| compound | symmetry | system | functional | result |
|---|---|---|---|---|
| Si3GeSn2 | Imm2 | +0.5% biaxial strain in the (001) plane | PBEsol | strain energy 0.402 meV per atom; ⟨σ$_{∥}$⟩ (tension positive) 0.557 GPa |
| InLiS$_{2}$ | P3m1 | - | PBEsol | bulk modulus K 37 GPa |
| MoReSe$_{8}$W$_{2}$ | Pmm2 | - | LDA | electronic density of states near the Fermi level (within about 0.4 eV) 0.237 states/eV per atom |
| Zn3STe2 | C222 | - | MACE-MPA-0 (machine-learned potential) | V/N 26.4 Å3/atom |
| W4GaAlC2 | P-6m2 | +1% uniaxial strain along [0001] | PBE | V/N 13.4 Å3/atom |
| GeSc2S4 | I-4m2 | - | LDA | formation energy from the elements -1.56 eV per atom |
| Br$_{3}$Cl$_{3}$Cs$_{2}$V | R3m | under an applied pressure of 3 GPa | HSE06 | highest spin magnetic moment among all atomic sites 1.092 Bohr magnetons |
| NiPtV | C2/c | - | PBEsol | minimum first-shell coordination distance d$_{min}$ of Pt 2.576 Å; longest Pt bond length in the first coordination shell 2.697 Å |
| AlInO$_{3}$ | P6$_{3}$/mmc | under an applied pressure of 1.5 GPa | PBE+D3 | directionally averaged hole effective mass (harmonic mean) 1.440 m₀ |
| LuO$_{3}$Sc | I4/mcm | - | PBEsol | formation energy from the elements -3.07 eV per atom |
| Cd$_{3}$MnSe$_{4}$ | Pmm2 | - | PBEsol | V/N 26.9 Å3/atom |
| NaZn$_{2}$ | P6/mmm | - | PBEsol | softest optical mode frequency at q = 0 (negative if unstable) 71.94 1/cm |